Computed values

[DFT (r2SCAN)] iron monoaluminide (FeAl), film, in (110) orientation,, ~8 Å thick, outermost Al replaced by Co: net magnetic moment μ = 1.67 μB per atom
[revPBE] GaPSe4 in I-4, #82, (1 0 0) facet, slab thickness = 12.0 Å (remark: doubtful: it includes the strain energy of another functional's geometry): surface energy per unit area = 0.27 J/m^2
[DFT-PBEsol] ZrTiSi2 in Pmn2_1, #31, (1 0 0) facet, slab thickness = 5.5 Å: electron work function = 3.93 eV
[DFT (r2SCAN)] NaLiCl2 in P4/mmm, #123, (1 1 0) facet, slab thickness = 13.4 Å (remark: doubtful: it includes the strain energy of another functional's geometry): surface energy per unit area = 0.17 J/m^2